DFT (r2SCAN) run on Mn5RhIr2 [Cmmm] finished: anisotropy field μ0H_A (self-consistent r2SCAN) = 40.2 T, self-consistent magnetic hardness factor κ at the r2SCAN level = 6.73, upper bound on the magnetic energy product calculated self-consistently with r²SCAN = 39 kJ/m³, magnetization μ_0M (r2SCAN) = 0.44 T